r²SCAN+U, with Eu²⁺ and U = 5 eV gives EuH2B2O3 (space group P63cm) a position of the lowest empty 4f level by r2SCAN+U of 11.9 eV and a position of the highest filled 4f level by r2SCAN+U of 1.4 eV.
r²SCAN+rVV10 gives LaBiOSe2 (space group P21/m) a volume of 25 Å³ per atom.
DFT-HSE06 predicts that YAg2BiSe4 (space group C2/m) has a calculated band gap of 1.2 eV.
DFT-r2SCAN predicts that Sc3AlN (space group Pm-3m) has a shear modulus of 93.8 GPa and a Young's modulus of 222 GPa. As measured, it has a Young's modulus of 249 GPa (cubic).